Calculated properties

Calculations on ScBP2 [P-3m1] (+1.5% uniaxial strain along [0001]) with DFT (r2SCAN) yield a calculated band gap of 0.00 eV.